Simulation summary

At the PW6B95-D3(BJ)//ωB97X-D3(BJ) level, the product complex of the gas-phase abstraction In(CH3)3 + O → In(CH2)(CH3)2 + OH (triplet) (remark: not checked against measurements) shows a ΔH_298 with respect to the isolated reactants of -140.5 kJ/mol.